Simulation summary

When N<sub>2</sub>H<sub>4</sub>(ads) → NH<sub>2</sub>NH(ads) + H(ads) on Ru(10-15) with 0.6 nm⁻² of preadsorbed para-cymene (1.69 nm² cell, cymene: p-cymene) is calculated with optB88-vdW//rev-vdW-DF2 (remark: the same calculation in rev-vdW-DF2 missed its lab check on clean surfaces' barriers; the search may have missed a lower arrangement of the layer), the forward activation barrier from the adsorbed reactant is 0.65 eV and the reverse barrier referenced to the products adsorbed separately is 1.04 eV.
We ran RPBE//rev-vdW-DF2 on RuCl(CO)<sub>3</sub>* → RuCl(CO)<sub>2</sub>* + CO* on Al/Ru-terminated RuAl(110) (remark: the top lies below the separated reactants or products) and found that its forward activation barrier from the adsorbed reactant is -0.05 eV.
When cleavage of oxygen from surface-bound CH<sub>3</sub>N(CH<sub>3</sub>)CH<sub>2</sub>C(CH<sub>3</sub>)O, with CH<sub>3</sub>CCH<sub>2</sub>N(CH<sub>3</sub>)CH<sub>3</sub> and O both staying adsorbed, on NiAl(100) terminated by aluminum is calculated with rev-vdW-DF2 (remark: this method missed its lab check), the forward activation barrier from the adsorbed reactant is 0.75 eV and the transition-state energy referenced to the vapour-phase reactant is -2.62 eV.
When CO<sub>2</sub> dissociation to CO + O on Ir(111) with 7.8 preadsorbed CO per nm² (1.03 nm² cell) is calculated with RPBE//rev-vdW-DF2 (remark: the layer rearranges into a higher form than its reference, and a lower one may exist; the reactant is unbound in this method, so this means little), the forward activation barrier from the adsorbed reactant is 1.82 eV.
We ran RPBE//rev-vdW-DF2 on the H-abstraction step Mo((CH<sub>3</sub>)<sub>3</sub>CN)2(N(CH<sub>3</sub>)<sub>2</sub>)2* → Mo(CH<sub>3</sub>C(CH<sub>2</sub>)(CH<sub>3</sub>)N)((CH<sub>3</sub>)<sub>3</sub>CN)(N(CH<sub>3</sub>)<sub>2</sub>)2* + H* on Mo(110) with a CO precoverage of 4.6 per nm² (1.75 nm² cell) and found that its forward activation barrier from the adsorbed reactant is 0.93 eV and its TS energy shift, covered minus clean surface, gas-referenced is 0.27 eV.
When the bond scission of adsorbed CCCHO that gives CHCC* and O* on rhodium (100) is calculated with rev-vdW-DF2 (remark: this method missed its lab check), the forward activation barrier from the adsorbed reactant is 1.27 eV.
When the reaction AlH3(N(CH3)3)* → AlH2(N(CH3)3)* + H* on Al-terminated θ-CuAl2(001) precovered with 1.1 iPr-amd per nm² (1.83 nm² cell, iPr-amd: N,N'-diisopropylacetamidinate) is calculated with r²SCAN+rVV10//rev-vdW-DF2 (remark: the same calculation in rev-vdW-DF2 missed its lab check on clean surfaces' barriers; the saddle is mainly another motion than the bond's breaking), the forward activation barrier from the adsorbed reactant is 0.65 eV and the transition-state energy referenced to the vapour-phase reactant is -0.99 eV.
We ran r²SCAN+rVV10//rev-vdW-DF2 on the reaction Hf(CpH)(NH2)CpCl* → Hf(CpH)(NH2)(Cp)* + Cl* on Hf/N-terminated HfN(100) (remark: the same calculation in rev-vdW-DF2 missed its lab check) and found that its forward activation barrier from the adsorbed reactant is 0.33 eV.
When cleavage of hydrogen from surface-bound HCHO, with HCO and H both staying adsorbed, on Mo<sub>5</sub>Si<sub>3</sub>(110) terminated by silicon is calculated with optB88-vdW//rev-vdW-DF2 (remark: the same calculation in rev-vdW-DF2 missed its lab check), the forward activation barrier from the adsorbed reactant is 0.99 eV and the transition-state energy referenced to the vapour-phase reactant is -0.94 eV.
We ran optB88-vdW//rev-vdW-DF2 on cleavage of iodine from surface-bound NiI<sub>2</sub>, with NiI and I both staying adsorbed, on Ni<sub>2</sub>Al<sub>3</sub>(10-11) terminated by aluminum (remark: the same calculation in rev-vdW-DF2 missed its lab check) and found that its forward activation barrier from the adsorbed reactant is 0.06 eV.
When the elementary step cyclo[C(CH<sub>3</sub>)(SiCl<sub>2</sub>)CHCHCHCH]* → MeCp* + SiCl<sub>2</sub>* on ScSi(010) with mixed Sc/Si termination (cell axes ordered c < a < b) is calculated with RPBE//rev-vdW-DF2 (remark: the path may rise further; the barrier may be far too high, as the path may not begin at the reactant's lowest pose; only an estimate, as no saddle converged; further bonds break past the saddle; the top lies below the separated reactants or products), the forward activation barrier from the adsorbed reactant is -0.06 eV.
We ran rev-vdW-DF2 on the reaction Si<sub>3</sub>H<sub>8</sub>* → SiH<sub>3</sub>SiHSiH<sub>3</sub>* + H* on Ni/Si-terminated NiSi(111) precovered with 1.9 (EtCp) per nm² (1.54 nm² cell) (remark: this method missed its lab check on clean surfaces' barriers) and found that its forward activation barrier from the adsorbed reactant is 0.03 eV, its reverse barrier referenced to the products adsorbed separately is 1.34 eV and its transition-state energy referenced to the vapour-phase reactant is -0.60 eV.